Simulation summary

Heusler-type trimanganese silicide, point defect Ir_Mn (next to 8 Mn), 16.7% Ir substitution by DFT-r2SCAN -> density of states within about 0.4 eV of the Fermi level 0.677 states/eV per atom, spin polarisation near the Fermi level 2.38 %, net spin moment of the cell 11.57 μB, largest spin moment on one atom 3.037 μB
rock-salt zirconium nitride (Fm-3m, no. 225), point defect Ca_Zr, 1-in-27 replacement by DFT-PBEsol -> density of states within about 0.4 eV of the Fermi level 0.294 states/eV per atom
Mg3HfCo8 (P3m1, no. 156), point defect Vac_Mg⁰ (next to 12 Co and 4 Mg), 36-atom supercell by PBEsol+DMFT -> largest lasting moment of a d shell in the paramagnet 0.595 μB, largest instantaneous moment of a d shell 1.525 μB
YCuP (P-6m2), (11-20) surface, 7.8 Å film by DFT-r2SCAN -> mean distance to the nearest neighbour 2.461 Å, distance between the film's outermost nuclei 5.952 Å, shortest distance between two atoms 2.235 Å
InGa2Te3 (C2/m, no. 12) by PET-OMAD-S+D3(BJ) (machine-learned potential) -> volume 29.0 Å³/atom
La2Pd4InAl3 (C222), neutral Al vacancy (5-fold site), 30-atom cell, from the pure elements by r2SCAN+SOC (remark: doubtful: it includes the strain energy of another functional's geometry) -> defect formation energy 1.92 eV
HgSrO2 (R-3m, no. 166) by PBE0 -> calculated band gap 4.77 eV
Ca2BiS (R-3m, no. 166), (11-20) surface, d_slab = 8.0 Å by DFT (LDA) (remark: doubtful: it includes the strain energy of another functional's geometry) -> surface energy 0.82 J/m2
SiO2 (P212121), Se substituting for Si (site 2 of 2), 1 in 8 by r2SCANh -> calculated widest gap near the Fermi level 5.230 eV, calculated gap between filled and empty levels 5.230 eV; vs observed: undoped SiO2 (quartz, P3121): band gap 9.0 eV (approximate)
SnHfSe3 (P-1, no. 2) by DFT-HSE06 -> calculated widest gap near the Fermi level 0.435 eV, calculated gap between filled and empty levels 0.435 eV
WCo2Pt (I-4m2, no. 119), (100) surface, d_slab = 3.7 Å by DFT-PBEsol -> work function 5.10 eV
NbWSi3C5 (P3m1, no. 156), point defect B_C (site 4 of 5), 1-in-20 replacement by DFT-PBEsol -> density of states within about 0.4 eV of the Fermi level 0.294 states/eV per atom